{"formula": "pristine (111) facet of Al", "case": "ordered monolayer of the phosphonic acid C8H19O3P (R-PO(OH)2 → RPO3H* + ½ H2, R = octyl), surface density 4.15 molecules per nm², 2 in each cell", "xc": "BEEF-vdW on rev-vdW-DF2 geometries", "remark": "not checked against measurements", "surface work function prior to functionalisation [eV]": 4.27}
{"formula": "InGaZnO₄ in a low-density amorphous state at 5.24 g/cm³", "case": "In atom (neighbours O at 2.11, 2.13, 2.13, 2.16 and 2.21 Å; nearest metal Zn at 3.02 Å; 6.9 Å from the defect) at an O vacancy holding one H (charge 0; as H on metal; the missing O was bonded to 2 Ga and 1 Zn; nearest metals Ga at 1.8 Å, Ga at 1.8 Å, In at 3.0 Å, Zn at 3.1 Å and Zn at 4.0 Å)", "xc": "DFT-r2SCAN", "remark": "a learned potential made the glass; this form is never the stable one in HSE06", "atomic s spin population ρs in the PAW sphere [electrons]": 0.001, "p-projected spin density integrated over the atomic PAW sphere [electrons]": 0.001, "local d spin magnetization in the PAW sphere [electrons]": 0.000}
{"formula": "α-quartz SiO2", "sg": "P3221", "case": "Zr on Si's site next to interstitial O, charge +1, spin 1/2, about C1 symmetry, nucleus: Zr with 6 O at 1.89 to 2.52 Å, part of the defect, 2.32 Å from the atom with the most spin", "xc": "DFT-HSE06", "remark": "the isotropic part lacks core polarization", "⁹¹Zr anisotropic hyperfine coupling constant b (A∥ = a + 2b) [MHz]": -0.40}
{"formula": "clean GaAs(110)", "case": "reaction PH3(g) → PH2* + H* (dissociative adsorption; PH2 goes to the Ga atom and H to the As atom) at two top atoms that face each other across a trough (bare Ga and bare As), 1.35 nm² cell", "xc": "r²SCAN+rVV10", "R(P-Ga) in the transition-state geometry, new bond [angstrom]": 2.38, "R(H-As) in the transition-state geometry, new bond [angstrom]": 1.66, "R(P-H) in the transition-state geometry, bond broken [angstrom]": 1.98, "lower bound on ν‡ (imaginary mode, absolute value) [cm^-1]": 389}
{"formula": "InAlP2 (P-4m2) with Be on 12.5% of the Al sites (1.4×10²¹ cm⁻³)", "case": "ordered alloy, periodic array of neutral dopants, at the undoped r2SCAN lattice, no spin-orbit coupling", "xc": "HSE06 on r²SCAN geometries", "remark": "this method missed its lab check", "rigid-band optical mass of the undoped host at the same hole density [m_0]": 0.667, "unscreened ħω_p (undoped host, rigid bands, same hole concentration) [eV]": 1.68}
{"formula": "4H-SiC", "sg": "P63mc", "case": "P on Si's site next to interstitial F, 4H polytype, charge +1, spin 1/2, on the quasi-cubic site of Si, about C1 symmetry, nucleus: Si with 4 C at 1.83 to 1.88 Å, 1.83 Å from the atom with the most spin", "xc": "DD-PBE0 on HSE06 geometries", "remark": "this charge is never the stable one; the isotropic part lacks core polarization", "isotropic HFCC of ²⁹Si [MHz]": 29.2, "axial component b of the ²⁹Si hyperfine tensor (A∥ = a + 2b) [MHz]": 0.57}
{"formula": "amorphous In-Ga oxide (In:Ga = 1:1)", "case": "In atom (bonded to 4 O at 2.05 to 2.13 Å), defect-free, quenched sample 5", "xc": "DFT-r2SCAN", "remark": "such values missed their lab check, which had only other elements; a learned potential made the glass", "C_Q(¹¹⁵In) [MHz]": 226, "quadrupolar asymmetry parameter ηQ": 0.85}
{"formula": "outward O diffusion at ZrSi₂(021) (Si-terminated)", "case": "axes c < a < b, 1.6 O atoms/nm², from its most stable site 2.58 to 5.16 Å deep to that up to 2.58 Å deep", "xc": "rev-vdW-DF2", "remark": "not checked against measurements; not the effective barrier, as the route passes a lower minimum that would trap the atom", "ETS − EIS without zero-point energy [eV]": 0.68}
{"formula": "an extra Ag atom in hydrogenated amorphous carbon (a-C:H) with 36% H", "case": "mean over cells' lowest sites", "xc": "DD-PBE0 on r²SCAN geometries", "remark": "not checked against measurements; the glass is a bond-switching model; charge or spin leaves the guest in some cells; an electronic state is unsure", "donor level (0/+1) above Ev [eV]": 1.99, "acceptor level (−1/0) above Ev [eV]": 2.82}
{"formula": "hydroxylated α-Al₂O₃(0001) surface with 15.3 bridging OH groups per nm²", "case": "C atom (in a molecule with no bond to the surface; bonded to 3 H and Hf) of intact adsorbed Hf(MeCp)2Me(OMe), adsorbate coverage of 0.73 per nm²", "xc": "r²SCAN on r²SCAN+rVV10 geometries", "ground-state Bader charge of C [e]": -0.42, "final-state partial charge on C from Bader analysis, including the charge of the core hole [e]": -1.20, "ΔN_Bader of the adsorbate (core-hole state minus ground state, overestimates charge transfer)": 0.06}
{"formula": "bare Ru(0001)", "case": "Al atom (bonded to 3 Ru of the surface) of the adsorbed product of the step AlMe2* → AlMe* + Me* (earlier: AlMe3 monomer dissociates at its bond to Me), coverage 0.99 per nm²", "xc": "r²SCAN ΔSCF on r²SCAN+rVV10 geometries", "remark": "its lab check passed, but had no case like this; one Me had left the Al atom beforehand, which the equation doesn't show; its calibration, in a metal, may not carry over; the product may have lower forms", "binding energy of the Al 2p3/2 photoemission line (zero at the Fermi level, calibrated using one measured line) [eV]": 71.93}
{"formula": "the gas-phase protolysis Al(CH3)2Cl + CH3C(O)OH → Al(CH3C(O)O)(CH3)Cl + CH4", "xc": "CCSD(T)//ωB97X-D3(BJ)", "enthalpy of reaction at 298 K [kJ/mol]": -217.9}
{"formula": "o-HfO₂", "sg": "No. 29", "case": "Y-Sr pair (YHf–SrHf), charge 0, spin 1/2, about C1 symmetry, nucleus: O with 3 Hf at 2.06 to 2.22 Å and 1 O at 2.33 Å, 2.33 Å from the atom with the most spin", "xc": "DFT-HSE06", "remark": "a lower, rearranged state exists; the electron may be partly the host's own", "p-projected spin magnetization within the atom's PAW sphere [electrons]": 0.199}
{"formula": "beta-Si3N4", "sg": "P63/m", "case": "Mg on Si's site next to Si on N's site, on the N site with 3 Si neighbours at a mean 1.73 Å, net spin 1 μB at charge 0 and 0 μB at charge -1, in a metastable form at charge 0", "xc": "DFT-r2SCAN", "remark": "it has rearranged away from the named sites", "generalised configuration coordinate offset ΔQ between the 0 and -1 charge states [amu^½ Å]": 2.94, "max. atomic displacement, 0/-1 [angstrom]": 0.47}
{"formula": "a bilayer of HfSSe (Se-Hf-S from the bottom) on ZrS2 with its upper layer shifted 7/12 of the cell's long diagonal from AbC CaB stacking", "case": "sites lettered from the bottom, anions in capitals, strained to a common lattice, AbC AbC is at 1/3", "xc": "r²SCAN+rVV10", "remark": "not checked against measurements", "stacking energy relative to AbC AbC [meV per unit cell]": 25.64, "distance from the top atomic plane of the lower layer to the bottom atomic plane of the upper layer [angstrom]": 3.227, "electrostatic potential difference (vacuum above minus vacuum below) [mV]": 83.6}
{"formula": "Si nitride Si-N bond cleavage by NH₂O⁻ (Si(NH₂)₃-N(SiH₃)₂ cluster, aqueous phase)", "case": "with 3 extra explicit water molecules and 1 M etchant, via an associative route", "xc": "ωB97M-V/C-PCM//B3LYP-D4", "remark": "this method missed its lab check; the change with temperature is unreliable; ωB97M-V's Si-N barriers are far below those from measured etch rates", "per-bond log10 TST rate (rate in s⁻¹) for 1 M etchant at T = 80 °C": 3.0}
{"formula": "Ni/Cu(111) (single adatom, B step, triangular microfacet)", "xc": "r²SCAN+rVV10", "step-foot site energy referenced to the terrace [eV]": -0.776}
{"formula": "the reaction Ni(CH2CHCH2)2* → Ni(CH2CHCH2)(CH2CCH2)* + H* on Ni-terminated δ-Ni2Si(100) (axes b < a < c) precovered with 4.8 I per nm²", "case": "1.05 nm² cell", "xc": "r²SCAN+rVV10//rev-vdW-DF2", "remark": "the same calculation in rev-vdW-DF2 missed its lab check on clean surfaces' barriers; the barrier may be too high, as the path starts above the reactants' lowest state; the layer rearranges into a higher form than its reference, and a lower one may exist", "saddle-point energy with respect to the gaseous reactant [eV]": 0.27}
{"formula": "surface reaction SiBr₃CH₃(a) → SiBr₂CH₃(a) + Br(a) on the Si termination of hexagonal MoSi₂(101̄1)", "xc": "harmonic transition-state theory on rev-vdW-DF2", "remark": "this method missed its lab check on barriers; the surface itself rearranges", "decadic logarithm of the forward rate coefficient in s⁻¹ at 200 °C": 4.8, "decadic logarithm of the forward rate coefficient in s⁻¹ at 300 °C": 6.1, "decadic logarithm of the forward rate coefficient in s⁻¹ at 400 °C": 7.1, "log₁₀(k_−1/s⁻¹), reverse step, per site with θ = 1 for each reacting adsorbate, T = 300 °C": -1.3, "reactive sticking coefficient at 300 °C (log10)": -6.3}
{"formula": "amorphous phase of In-Ga-Zn-O with 5:1:6 cation stoichiometry", "case": "Zn atom (bonded to 4 O at 1.93 to 2.03 Å), sample 5, generated by quenching, no defect introduced", "xc": "DFT-r2SCAN", "remark": "such values missed their lab check; a learned potential made the glass", "QCC C_Q for Zn-67 [MHz]": 20.3, "quadrupolar asymmetry parameter ηQ": 0.43}
{"formula": "monoclinic ZrO2", "sg": "P21/c", "case": "La on Zr's site next to N on O's site, charge +1, spin 1/2, on the O site with 3 Zr at a mean 2.09 Å, about C1 symmetry, nucleus: O with 3 Zr at 2.08 to 2.17 Å, 2.62 Å from the atom with the most spin", "xc": "DFT-HSE06", "smallest-magnitude principal value of the ¹⁷O hyperfine tensor [MHz]": -0.04, "oxygen-17 hyperfine interaction tensor eigenvalue with the middle absolute value [MHz]": -0.42, "¹⁷O A-tensor eigenvalue of largest magnitude [MHz]": -14.9, "core contribution to the ¹⁷O Fermi contact term [MHz]": 3.92}
{"formula": "Si vacancy with added H near the interface of pseudomorphic Si0.75Ge0.25 on Si(001)", "case": "3.4 angstroms inside the Si₀.₇₅Ge₀.₂₅ from interface 1", "xc": "DFT-r2SCAN", "remark": "one site in one model; not checked against measurements", "passivation reaction energy relative to H₂ molecules, with the Fermi level at Si₀.₇₅Ge₀.₂₅ midgap (negative if exothermic) [eV]": -0.48}
{"formula": "stibnite Sb₂S₃", "sg": "No. 62", "case": "N interstitial defect (Nᵢ)", "xc": "r²SCAN+rVV10 with HSE06 band edges", "remark": "a lower state may be missing; unreliable, as a larger cell changes the relaxation energy greatly", "Franck-Condon shift dFC for capture of an electron by a center of charge +3 [eV]": 0.25, "average phonon energy for electron capture in charge state +3 [meV]": 30}
{"formula": "elimination of the cyclopentadienyl ligand from surface-bound Al(CH₃CH(CH₂)CH₃)2(cyclopentadienyl), leaving Al(CH₃CH(CH₂)CH₃)2* and cyclopentadienyl* on the Al-terminated (101̄1) face of Ni₂Al₃", "xc": "rev-vdW-DF2", "remark": "this method missed its lab check; an adsorbate's ring lies on the surface, and has nearly left its metal", "transition-state energy relative to the adsorbed reactant [eV]": 0.24}
{"formula": "6.25 cat% Sr-doped polar orthorhombic HfO₂ (Pca21) with charge-compensating vacancies on 3.12% of the oxygen sites and dopants sequentially filling neighboring cation layers perpendicular to the c axis", "case": "stress-free Hf₃₀Sr₂O₆₂ supercell, uniform polarization switching through the Pbcm phase, oxygen passing through the cation planes", "xc": "DFT (LDA)", "remark": "the same calculation in r2SCAN+rVV10 missed its lab check; real films switch at far lower fields", "intrinsic coercive field from the maximum slope of the switching path, forward [MV/cm]": 20.2, "Ec (intrinsic, max. path slope, backward) [MV/cm]": 21.1}
{"formula": "a Si vacancy near the interface of HfSiO4 on Si(001)", "case": "3.1 Å into the Si from interface 1, the upper (001) face of Si against HfSiO4", "xc": "DFT-r2SCAN", "remark": "one site in one model; one charge is only metastable; includes a wider rearrangement of the stack; the defect moves or rebonds away from this site; the same calculation in HSE06 missed its lab check", "(0/-1) charge transition level above the Si VBM [eV]": 1.03}
{"formula": "interstitial O in amorphous In-Ga-Zn oxide (In:Ga:Zn = 1:3:6)", "case": "at a site where it rests at charge 0 as a peroxide ion, with O bonded to Ga at 1.92 Å, Zn at 2.02 Å, and O bonded to Zn at 2.05 Å, Zn at 2.06 Å, In at 2.65 Å, Fermi level at the conduction band minimum, against ½O2", "xc": "HISS", "remark": "a learned potential made the glass; not checked against measurements, and a related check on crystals missed; one site in one model; a lower form exists", "ΔEf (charge -2) [eV]": -2.18}
{"formula": "Al3 As4 In1", "sg": "No. 215", "case": "Cu interstitial defect (Cuᵢ), alloy with an ordered atomic arrangement", "xc": "DFT-r2SCAN", "remark": "the spin is unsure; a lower state may be missing", "unpaired electron count at charge +1": 0.0, "unpaired electron count at charge 0": 1, "unpaired electron count at charge -1": 0.0, "on-site magnetic moment of Cu in the 0 charge state, integrated over the PAW sphere [μB]": 0.13}
{"formula": "electron-attachment-induced CO loss from gas-phase FeCl₂(CO)₂ giving FeCl₂(CO)⁻", "xc": "CCSD(T)//ωB97X-D3(BJ)", "remark": "not checked against measurements; spin-contaminated", "thermochemical onset at 0 K [eV]": -1.81}
{"formula": "Mo solute at the fcc Ir Σ3 (111)[11̄0] STGB (coherent twin)", "case": "replacing Ir, 5.21 solute atoms per nm²", "xc": "DFT-r2SCAN", "closest Mo-Ir approach [angstrom]": 2.70, "QTAIM (Bader) atomic charge of the Mo solute [e]": 1.21, "segregation-induced normal expansion of the grain boundary, relative to the undecorated boundary [angstrom]": 0.01}
{"formula": "Pd2Si", "sg": "P-62m", "case": "Fe on Pd's site, the lowest of the inequivalent sites", "xc": "DFT-r2SCAN", "Fe Bader charge [e]": 0.64, "Fe site moment, m(Fe) [μB]": 2.95, "V_rel [Å^3]": -0.6, "d_min(Fe-Si) [angstrom]": 2.67, "d_min(Fe-Pd) [angstrom]": 2.72}
{"formula": "Pd_3 cluster on a 1T-PtSe₂ monolayer", "case": "most stable configuration found, no reaction with the surface", "xc": "r²SCAN+rVV10", "remark": "this method missed its lab check; a much lower form may have been missed; rests on an intact structure that is metastable against reacting with the surface; the heaped form may be barely stable, or a saddle", "binding energy per atom relative to isolated adatoms (positive = bound) [eV]": 0.25, "ΔE for detaching one adatom to infinite separation on the surface [eV]": 0.52, "cluster binding energy per atom with respect to atoms in vacuum (> 0 if bound) [eV]": 2.96}